Simulation summary

## amorphous HfO2 surface at a coverage of 6.7 F atoms per nm², surface Hf atom (bonded to 6 O, and to F of the adsorbate; 3.7 Å below the adsorbate-free surface's top heavy atom) beside intact adsorbed SiF4, coverage = 0.84/nm2
PBEsol ΔSCF on r2SCAN+rVV10 geometries results
remark: its lab check passed, but had no case like this; one small patch, and a learned potential made the glass; the surface is metastable, as it has a lower form; a bond of the surface opens; less sure for a transition metal in a compound
E_B(Hf 4f7/2) − E_B(substrate Hf 4f7/2): 0.37 eV